Simulation summary

At the PET-MAD-S 1.6 (machine-learned potential) level, K2Na2TiTe4 [C222] shows a formation energy of -1.09 eV per atom.
According to r²SCAN-L, tetragonal HfFe4Si3 [P4/mmm] has a formation energy of -0.36 eV per atom.
According to SevenNet-l3i5 (machine-learned potential), monoclinic ZrLu2O5 [C2/c] has a formation energy of -3.53 eV per atom.
At the r²SCAN+SOC level, monoclinic Nb4C3 [C2/m] shows a formation energy of -0.64 eV per atom.
At the PET-MAD-S 1.6 (machine-learned potential) level, tetragonal GaRbF4 [P4/mmm] shows a formation energy of -3.02 eV per atom.
According to optB88-vdW, tetragonal Al2Pd3 [I4/mmm] (remark: doubtful: it includes the strain energy of another functional's geometry) has a formation energy of -0.82 eV per atom.
At the PET-OMat-S+D3(BJ) (machine-learned potential) level, tetragonal In2CdGeSb4 [I-42m] shows a formation energy of 0.04 eV per atom.
At the r²SCAN level, monoclinic ordered Mg0.25Hg0.75Se0.25Te0.5S0.25 [Pm] shows a formation energy of -0.44 eV per atom.
According to GGA-PBEsol, tetragonal SnSi5C6 [P-4m2] has a formation energy of -0.04 eV per atom.
According to GGA-PBEsol, monoclinic In3Te2S2 [C2/m] has a formation energy of -0.39 eV per atom.
At the PET-OMAD-S (machine-learned potential) level, BePb3S4 [I-42m] shows a formation energy of -0.43 eV per atom.
According to MS2, tetragonal CuAgYSi2 [I-4m2] has a formation energy of -0.42 eV per atom.
According to WC, In3GaAlN5 [R3m] (remark: doubtful: it includes the strain energy of another functional's geometry) has a formation energy of -0.46 eV per atom.
According to GGA-PBEsol, orthorhombic ordered Zr0.25Ti0.75N [Pmmm] has a formation energy of -1.88 eV per atom.
According to optB88-vdW, rhombohedral HgPb4S2Se3 [R3m] (remark: doubtful: it includes the strain energy of another functional's geometry) has a formation energy of -0.34 eV per atom.
According to optPBE-vdW, hexagonal Ba3NAs [P63/mmc] has a formation energy of -0.94 eV per atom.